First-principles data

When H interstitial close to the Ge(111)/GeO₂ interface (within amorphous GeO₂, 2.2 Å off interface 1, attached to 1 O in charge state q = +1, to 1 O in charge state q = -1) is calculated with HSE (remark: one site in one model; includes a wider rearrangement of the stack; the H stays a proton, with its electrons on the stack's own atoms; this method missed its lab check), the E_t − E_v (+1/-1), Ge is 0.63 eV, the (+1/-1) charge transition level below the CBM of Ge is 0.03 eV, the thermodynamic transition level ε(+1/-1) relative to the valence band maximum of amorphous GeO₂ is 4.00 eV and the E_CBM(a-GeO₂) − ε(+1/-1) is 1.19 eV.
When a surface O atom (bonded to 4 La; 1.0 Å below the adsorbate-free surface's top heavy atom) beside reacted SiH2Cl2 (split into ClH2Si (on La and O) and Cl (on La)) on bare hexagonal La2O3(0001) (coverage 0.83 per nm²) is calculated with PBEsol ΔSCF on r2SCAN+rVV10 geometries (remark: its lab check passed, but had no case like this; the substrate's O line converged slowly; other products may be lower; a little less sure, as it converged slowly), the O 1s binding energy shift relative to the substrate peak is -0.17 eV.
We ran r2SCAN+rVV10 on the reaction S-S + CH3OH → S-OCH3 + H-S of one molecule with one S-S bond in GeS₂ (amorphous) (representative 2.05 Å S–S bond, attacked S with 1 S + 1 Ge neighbours, leaving S with 1 S + 1 Ge at 93° to the bond) (remark: barely checked against measurements; a learned potential made the glass; probably about 0.2 eV too low, to judge by coupled cluster on molecules; the highest of 2 saddles) and found that its TS energy (relative to the isolated molecule and bare glass) is 2.14 eV and its transition-state energy above the molecule's lowest state beside the bond is 2.48 eV.
When Nᵢ in stibnite S₃Sb₂ in Pnma is calculated with r2SCAN+rVV10 with HSE06 band edges (remark: a lower state may be missing; a further charge may be stable), the most positive stable charge state is 5 e and the lowest stable charge state q is -3 e.
We ran optB88-vdW//rev-vdW-DF2 on HCl adsorbed on Al/Cu-terminated η2-CuAl(001) (axes b < c < a) (remark: the same calculation in rev-vdW-DF2 missed its lab check) and found that its binding energy to the surface (negative if bound) is -0.35 eV.
We ran r2SCAN with HSE06 band edges on interstitial Mn in alpha-Si3N4 in P31c (remark: a lower state may be missing; less sure for a partly filled d or f shell; a charge may not be stable; an unsure finite-size correction; the carriers may be the host's own; the host's gap may be too narrow) and found that its trap level E_t − E_v (-3/-4) is 5.96 eV and its trap depth E_c − E_t (-3/-4) is 0.17 eV.
When Ta_{Zn} in ordered Mg₀.₁₂₅Zn₀.₈₇₅Se in F4̄3m (chemically ordered alloy, 4b site, 4 Se neighbors, mean bond length 2.47 Å) is calculated with HSE (remark: spin-orbit coupling matters here, and is left out; less sure for a partly filled d or f shell; the host's gap may be too narrow), the trap level E_t − E_v (+3/+2) is 0.43 eV, the trap depth E_c − E_t (+3/+2) is 2.07 eV, the trap level E_t − E_v (+2/+1) is 0.91 eV and the trap depth E_c − E_t (+2/+1) is 1.59 eV.
We ran ωB97M-V/SMD//B3LYP-D4 on H₃O⁺-assisted Si–O bond scission by HF in the aluminum silicate cluster Si(OH)₃-OAl(OH)₂(H₂O) in water (3 extra explicit H2O, [preassociated etchant] = 1 M, associative mechanism) (remark: this method missed its lab check; the metal has fewer neighbors than in many solids, so may react far more easily than its film; the metal may hold too few waters; forms with a further bridge, which can be much lower, were left out) and found that its common logarithm of the transition-state theory (TST) rate per bond per second with 1 molar pre-associated etchant at 25 °C is 2.5.
We ran r2SCAN on HSE06 geometries on Pt_{Al} in α-Al₂O₃ (charge -1, spin 1, about C3 symmetry, nucleus: O with 4 Al at 1.85 to 1.99 Å, 4.8 Å from the atom with the most spin, mean of 3 alike) (remark: in a test radical the isotropic part was over 25% off the all-electron value) and found that its isotropic ¹⁷O hyperfine constant A_iso is -1.95 MHz and its A_dip(¹⁷O) (A∥ = A_iso + 2A_dip) is -0.52 MHz.
When the (V_{In}–P_{In}) defect complex in zinc blende InP (charge 0, spin 1/2, about Cs symmetry, nucleus: In with 4 P at 2.51 to 2.73 Å, 6.27 Å from the atom with the most spin, mean of 2 alike) is calculated with PBEsol on HSE06 geometries (remark: a lower, rearranged state exists; the isotropic part lacks core polarization), the Fermi contact hyperfine parameter a of ¹¹⁵In is 52.9 MHz and the axial component of the ¹¹⁵In hyperfine tensor, (A∥ − a_iso)/2 is 4.90 MHz.
We ran r2SCAN+rVV10 on a wurtzite-phase Al₀.₆₇Sc₀.₃₃N(0001) layer between two platinum (111) contacts held at the same potential (8 cation planes thick, ordered alloy with zigzag chains of the rarer cation, fcc Pt strained to fit the film, single domain, with 1/3 O added for each outermost cation at its top interface, polarized toward the top interface, planes counted from the interface that the polarization points away from) (remark: not checked against measurements; an interface reacted) and found that its layer-resolved density of states at E_F for cation layer 1 is 0.022 per eV per cation, its layer-resolved density of states at E_F for cation layer 2 is 0.0035 per eV per cation, its layer-resolved density of states at E_F for cation layer 3 is 0.00036 per eV per cation, its layer-resolved density of states at E_F for cation layer 4 is 8.1e-05 per eV per cation, its layer-resolved density of states at E_F for cation layer 5 is 6.3e-05 per eV per cation and its layer-resolved density of states at E_F for cation layer 6 is 0.00023 per eV per cation.
We ran HSE on a near-interface Ge vacancy, SiO₂ on relaxed (001) Si₀.₂₅Ge₀.₇₅ (2.1 Å into Si₀.₂₅Ge₀.₇₅ from interface 2, local environment 2 Ge + 2 Si) (remark: one site in one model; the carrier is trapped on other atoms nearby; not converged with the cell's size; this method missed its lab check) and found that its Franck–Condon (vertical) charge transition level, -1 → -2, above the Si₀.₂₅Ge₀.₇₅ valence band edge is 0.77 eV, its reorganisation energy released in charge state -2 after vertical charge transition from -1 is 0.23 eV, its Franck–Condon (vertical) charge transition level, -2 → -1, above the Si₀.₂₅Ge₀.₇₅ valence band edge is 0.37 eV, its reorganisation energy released in charge state -1 after vertical charge transition from -2 is 0.17 eV and its total mass-weighted displacement, -1/-2 is 3.3 amu^½ Å.
When GaAlAs₂ in the P-4m2 structure with 3.12% substitution of Ga by Be (3.4×10²⁰ cm⁻³) (ordered alloy, periodically repeated neutral dopants, lattice constants fixed at the undoped r2SCAN values, no SOC) is calculated with LAK on r2SCAN geometries (remark: not checked against measurements), the calculated bandgap of the undoped material is 1.812 eV.
When Agᵢ in alpha-GeSe is calculated with HSE (remark: a lower state may be missing; less sure for a partly filled d or f shell; this method missed its lab check), the trap level E_t − E_v (+1/-1) is 1.03 eV and the trap depth E_c − E_t (+1/-1) is 0.34 eV.
When Pd in place of one Ir atom 0.3 Å below the Al/Ir-terminated IrAl(110) surface is calculated with rev-vdW-DF2 (remark: this method missed its lab check on pure metals), the substitution energy of Pd for Ir relative to bulk Pd and bulk Ir is -0.37 eV and the segregation energy relative to the equivalent site 4.4 Å below the surface (negative if this site is favored) is -0.74 eV.
We ran r2SCAN+rVV10 on wurtzite-type ZnO containing Ti at 4.17% of cation sites and charge-balancing cation vacancies at 4.17% of cation sites (0 GPa, Zn₄₄Ti₂O₄₈ quasirandom supercell, single configuration) and found that its mean u parameter is 0.3820.
We ran r2SCAN with a full core hole on an O atom (neighbours Ga at 1.80 Å (which has 3 O), Ga at 1.86 Å (4 O), Zn at 1.99 Å (4 O); 2.76 Å from the defect) at an O vacancy (charge +2; the missing O was bonded to 2 Ga and 1 Zn; nearest metals Ga at 2.1 Å, Zn at 2.6 Å, Zn at 3.0 Å, Ga at 3.3 Å and Zn at 3.4 Å) in Ga-Zn-O in the amorphous phase (Ga:Zn at. ratio 1:5) (spectrum broadened by 1 eV, photon energies calibrated using the experimental ZnO peak) (remark: such values missed their lab check; a learned potential made the glass) and found that its photon energy at which the O K-edge absorption cross section first reaches 0.25 Mb is 531.96 eV, its O K-edge XAS intensity-weighted average energy (IWAE, 528–548 eV) is 538.86 eV, its O K-edge XAS peak position (1st of 2 peaks) is 533.2 eV and its energy of the 2nd of 2 peaks in the O K-edge XANES is 538.6 eV.
When Ag_{Ge} in zinc blende Ge₀.₅Si₀.₅ in F4̄3m (ordered host, 1×10²⁰ defects per cm³ in charge state -1, excluding free-carrier scattering) is calculated with r2SCAN + T-matrix and Boltzmann transport (remark: this method missed its lab check on dopants that give free carriers; rough, as its electronic state depends on the k-points; the real, disordered material conducts heat much less well; sensitive to a small gap between the defect's levels), the 300 K lattice thermal conductivity with phonon MFPs boundary-limited to 20 nm is 6.89 W/m-K, the 300 K lattice thermal conductivity with phonon MFPs boundary-limited to 100 nm is 12.4 W/m-K and the 300 K lattice thermal conductivity with phonon MFPs boundary-limited to 1000 nm is 18.3 W/m-K.
When He trapped at a vacancy of N in TiAlN2 in I41/amd (He next to 2 Ti and 1 Al and 3 N, including the vacancy's formation, He taken from He gas, removed N referred to the pure element) is calculated with RPBE on rescaled r2SCAN geometries (remark: not checked against measurements), the solution energy E_sol excluding zero-point energy is 6.90 eV and the solution energy with zero-point vibrational energy (ZPVE) evaluated at the r2SCAN level is 7.02 eV.
We ran rev-vdW-DF2 on O adatoms on the stepped Rh(211) surface (O at 1.4 at./nm², strongest binding site) and found that its O z-coordinate relative to the top atoms of the clean slab (positive towards vacuum) is 1.33 Å, its nearest-neighbor O–Rh distance is 1.88 Å and its partial charge on O from Bader analysis is -0.69 e.
We ran r2SCAN+rVV10 on the band of the O-H stretch of OH bonded to Si (2 modes per cell) at the reacting site before the step O-SiMe3* + AlCl3 → O-AlCl2* + SiMe3Cl (earlier: SiMe3(NMe2) binds at O-H and loses NMe2 as HNMe2) on OH-terminated α-cristobalite SiO₂(101) with 4.9 single Si-OH groups per nm² (computational cell 1.6 nm² in area) (remark: such values missed their lab check in r2SCAN+rVV10) and found that its intensity-weighted average harmonic wavenumber is 3782 cm^-1, its Morse-corrected vibrational frequency is 3593 cm^-1 and its harmonic frequency with H replaced by D is 2754 cm^-1.
We ran r2SCAN+rVV10 + harmonic transition-state theory on rescaled rev-vdW-DF2 geometries and vibrations on inward diffusion of N at the stepped Ir(211) surface (the most weakly bound atom of an adsorbed layer of 5.5 N atoms/nm² (4 per cell), with the others left on the surface, from its most stable site up to 2.15 Å deep to that 2.15 to 4.3 Å deep) (remark: not checked against measurements) and found that its base-10 logarithm of the rate constant in s⁻¹ at 200 °C is -15.0, its base-10 logarithm of the rate constant in s⁻¹ at 300 °C is -10.1 and its base-10 logarithm of the rate constant in s⁻¹ at 400 °C is -6.7.
When a surface Hf atom (bonded to 3 O and 4 F, and to Cl of the adsorbate; 2.1 Å below the adsorbate-free surface's top heavy atom) beside intact adsorbed AlMe2Cl on monoclinic HfO₂(1̄11) fluorinated to 18.3 F atoms/nm² (surface coverage 0.76 nm⁻²) is calculated with HSE06 ΔSCF on r2SCAN+rVV10 geometries (remark: its lab check passed, but had no case like this; the surface is metastable, as it has a lower form; a bond of the surface opens; less sure, as electrons probably drifted into a level that the hole pulls down; less sure for a transition metal in a compound), the Hf 4f7/2 binding energy shift relative to the substrate peak is 1.10 eV.
We ran r²SCAN on vacancy-mediated migration of chromium in Al₃Ti in I4/mmm (begun from Cr on an Al site and an Al vacancy, lowest pair configuration with Cr relocated to an Ti site) (remark: not checked against measurements; the host rearranges differently round the pair and the lone vacancy) and found that its solute–vacancy binding enthalpy at 0 K (positive when the pair is bound) is 0.37 eV.